* monoclinic Sr2ZnNAs in P2_1/m: r2SCAN+SOC (remark: doubtful: it includes the strain energy of another functional's geometry) heat of formation -1.0 eV/atom